rhombohedral Ga$_{7}$P$_{2}$As$_{3}$Sb$_{2}$ (space group R3m) was studied in DFT (PBEsol), where its formation energy equals -0.2 eV/atom.

Within SevenNet-0 (machine-learned potential), In2CoSn (space group F-43m) (remark: without LO-TO splitting) is found to have a highest zone-center phonon of 105 cm-1.

Within PBEsol+D3(BJ), monoclinic LiPO$_{2}$ (space group P2$_{1}$/m) (remark: doubtful: it relaxed to a cell whose proportions differ from the given one's by over 8%) is found to have a volume of 11 Å³/atom.

Within DFT (PBEsol), monoclinic ordered Tl$_{2}$Cd$_{0.5}$Hg$_{0.5}$S$_{2}$ (space group P2/m) is found to have an extinction coefficient at 193 nm of 1.817.

hexagonal germanium carbide (space group P6$_{3}$/mmc) was studied in r2SCAN+rVV10, where its lattice constant a equals 3.215 Å, its density equals 4.357 g/cm³, its mean distance to the nearest neighbour equals 1.856 Å, its shortest distance from C to its first shell of neighbours equals 1.856 Å and its longest distance from C to its first shell of neighbours equals 1.856 Å.

rhombohedral Ga$_{7}$P$_{2}$As$_{4}$Sb (space group R3m) was studied in PET-MAD-S 1.6 (machine-learned potential), where its volume equals 23 Å³/atom.

Within SevenNet-0 (machine-learned potential), cubic AgCo$_{2}$S$_{4}$ (space group Fd$\bar{3}$m) is found to have a volume of 17 Å³/atom.

Within PET-OMAD-S (machine-learned potential), tetragonal ordered Sr$_{0.5}$Ca$_{0.5}$Se$_{2}$ (space group P4/nbm) (remark: without LO-TO splitting) is found to have a highest zone-center phonon of 255 cm-1.